Calculated properties

crystal  space group  system  functional  remark  result
Si<sub>5</sub>Ge<sub>4</sub>Sn  R3m  (0001) plane strained biaxially by -1.6%  PBE  -  volume 22.5 Å³ per atom
scandium gallium aluminum oxide Sc<sub>2</sub>GaAlO<sub>6</sub>  Cm  -  LDA  without LO-TO splitting  top optical phonon 780 cm⁻¹
tantalum vanadium silicide TaVSi  Pnma  -  PBE  -  net moment 0.00 μB per atom
La<sub>2</sub>NiSiO<sub>6</sub>  P4/mmm  -  WC  not the ground state  net moment 0.06 μB per atom
zirconium silicon sulfide  P4/nmm  (001) plane strained biaxially by +1%  MACE-MPA-0 (machine-learned potential)  -  energy relative to the unstrained cell 3.821 meV/atom; mean in-plane stress, positive in tension 3.588 GPa
cesium germanium triiodide  R3m  (11-20) plane strained biaxially by +1%  MACE-MPA-0 (machine-learned potential)  -  energy relative to the unstrained cell 0.556 meV/atom; mean in-plane stress, positive in tension 0.189 GPa
CaLaScO4  I4mm  on the lattice of CaLaInO4  PBE  -  mean distance to the nearest neighbour 2.145 Å; mean distance from the Sc site to its 6 nearest neighbours 2.111 Å
SnSi<sub>5</sub>C<sub>6</sub>  Cm  -  PBE  -  energy of formation -0.05 eV per atom
alpha-tungsten(VI) oxide  P4/nmm  (100) plane strained biaxially by -1.5%  r²SCAN  doubtful  hole mass (harmonic mean over directions) 1.613 m_e
LuTaS<sub>2</sub>Se<sub>2</sub>  -  sheet, strained +1% along both in-plane axes  RPBE  doubtful: the gap is so narrow that the bands may be crossed or inverted  theoretical band gap 0.11 eV
Cd3PBi  Cmme  at 2 GPa  PBEsol  -  longest distance from Bi to its first shell of neighbours 3.309 Å; change in volume -3.827 %
Ni<sub>4</sub>GeSi<sub>3</sub>  Amm2  (001) plane strained biaxially by +1.5%  MS2  -  density of states within about 0.2 eV of the Fermi level 0.278 states/eV per atom